Co2PdPt3 (P4/mmm, No. 123), double counting: fixed, kelvin: 600
functional: r²SCAN+DMFT at 600 K with a fixed double counting, paramagnetic
DMFT bandgap Eg in the PM phase: 0.0 eV
maximum single-axis long-lived local moment of the paramagnetic phase from DMFT: 1.19 Bohr magnetons
largest unscreened (instantaneous) local moment along one axis within DMFT: 1.75 Bohr magnetons

Zn2InGaO5 (P63/mmc, No. 194)
functional: HSE06
formation energy: -1.7 eV/atom